DFT results

compound	symmetry	theory	result
Rh3Pt3Sn2	#47	r²SCAN	Rh–Sn nearest-neighbor distance 2.76 Å; Rh–Pt nearest-neighbor distance 2.78 Å; minimum Pt–Pt interatomic distance 2.80 Å
KLu5S8	#12	r2SCAN+rVV10	Lu–S nearest-neighbor distance 2.60 Å; K–S nearest-neighbor distance 3.45 Å
Ba2PdGaAl6	#166	r²SCAN	Pd–Al nearest-neighbor distance 2.47 Å; Ga–Al nearest-neighbor distance 2.73 Å; Ba–Al nearest-neighbor distance 3.61 Å
Hf3VMn8	#156	r²SCAN	minimum Mn–Mn interatomic distance 2.48 Å; Hf–Mn nearest-neighbor distance 2.91 Å; Hf–V nearest-neighbor distance 2.93 Å
NaAcCr2O8	I-4m2	r²SCAN	Cr–O nearest-neighbor distance 1.64 Å; Ac–O nearest-neighbor distance 2.52 Å; Na–O nearest-neighbor distance 2.53 Å
MnSc3Hf3N8	#166	r²SCAN	Mn–N nearest-neighbor distance 2.06 Å; Hf–N nearest-neighbor distance 2.20 Å; Sc–N nearest-neighbor distance 2.23 Å
Zr3TaPd12	#123	r²SCAN	minimum Pd–Pd interatomic distance 2.78 Å; Ta–Pd nearest-neighbor distance 2.78 Å; Zr–Pd nearest-neighbor distance 2.82 Å
RaTa2O6	#55	r²SCAN	Ta–O nearest-neighbor distance 1.91 Å; Ra–O nearest-neighbor distance 2.77 Å